Au on Si's site near the interface of pseudomorphic Si0.75Ge0.25 on Si(001), 2.0 Å from interface 1 into the Si, bonded to 4 Si atoms
functional: HSE
remark: one site in one model; one charge is only metastable
vertical level above valence band of Si0.75Ge0.25 (charge +2 to +1): -0.24 eV
relaxation energy after the vertical transition (charge +2 to +1): 0.11 eV
mass-weighted displacement ΔQ between the charge states (+2/+1): 2.0 amu^½ Å

Si vacancy near the interface of nitrided SiO2 on Si0.75Ge0.25(110) strained to Si, distance into Si<sub>0.75</sub>Ge<sub>0.25</sub> from interface 1: 2.7 Å, first coordination shell of 2 Ge and 2 Si
functional: HSE
remark: one site in one model; a nearby site is lower; a lower state of another sort isn't counted; the defect moves or rebonds away from this site; includes a wider rearrangement of the stack; its rebonding leaves an atom further out short of a bond; not converged with the cell's size; this method missed its lab check; includes rebonding
vertical level above valence band of Si0.75Ge0.25 (charge +1 to 0): 0.67 eV
relaxation energy after the vertical transition (charge +1 to 0): 0.57 eV
mass-weighted displacement ΔQ between the charge states (+1/0): 4.4 amu^½ Å